r2SCAN gives V2Os [P-3m1, No. 164] (lattice fixed to that of Nb2Os) an average nearest-neighbor distance ⟨dNN⟩ of 2.742 Å and a V-site bond length averaged over the 8 nearest neighbours of 2.775 Å. PBEsol gives TiNbSnC [P-3m1, No. 164] a C33 of 276.6 GPa, a C44 of 108.0 GPa, a Poisson's ratio from the Hill-averaged bulk and shear moduli of 0.251, a polycrystalline longitudinal sound velocity of 6.144 km s⁻¹, a vt (polycrystal) of 3.544 km s⁻¹ and a Debye temperature (elastic) of 474.4 K. PBEsol predicts that Li2Ba2SbBi [P-6m2, No. 187] (remark: without LO-TO splitting) has an ω_max(Γ) of 331 1/cm. SevenNet-l3i5 (machine-learned potential) predicts that Ba2Sc2P2N [I4/mmm, No. 139] has a formation energy of -1.40 eV per atom. PET-OMAD-S+D3(BJ) (machine-learned potential) gives Sr2SeI2 [P-3m1, No. 164] (remark: without LO-TO splitting) an ω_max(Γ) of 172 1/cm. PET-OMAD-S (machine-learned potential) predicts that Mg2ScPd3 [P4/mmm, No. 123] has a softest optical mode frequency at q = 0 (negative if unstable) of 88.70 1/cm. HSE06 predicts that CdZn4Se2Te3 [R3m, No. 160] (uniaxial strain ∥ [1-100]: +2%) has a mean transverse strain ε_trans of -0.550 %. SevenNet-0 (machine-learned potential) gives Ti4PtAg [Cmmm, No. 65] an atomic volume of 16.8 Å³ per atom. r2SCAN gives MgCdS2 [R3m] an atomic volume of 24.0 Å³ per atom. r2SCAN gives CsPdBr3 [C2/m, No. 12] (+4.5% (100) biaxial strain) a first-shell Br bond distance (max.) of 2.465 Å and a strain along the (100) plane normal of -4.462 %. r2SCAN+D3(BJ) predicts that 2H β-GaSe (uniaxial strain ∥ [1-100]: +0.75%) has a strain energy of 0.411 meV per atom and a uniaxial stress σ (positive in tension) of 0.707 GPa. MACE-MPA-0 (machine-learned potential) gives MoPt [Amm2, No. 38] (remark: without LO-TO splitting) an ω_max(Γ) of 149 1/cm. PBEsol predicts that Mg2AlSi [Amm2, No. 38] has a bulk modulus B0 of 57 GPa. PBEsol gives Ca2CdWO6 [R3, No. 146] a static dielectric constant κ of 18.4. PBEsol gives YScZr [P3m1] a C13 of 28.89 GPa, a C33 of 113.2 GPa, a C44 of 24.53 GPa, a direction-averaged Drude plasma frequency of 3.297 eV, a free-carrier plasma energy in the ab plane of 3.688 eV and a c-axis unscreened plasma energy of 2.325 eV. r2SCAN predicts that Al3BP3Sb [P3m1] has an atomic volume of 20.2 Å³ per atom.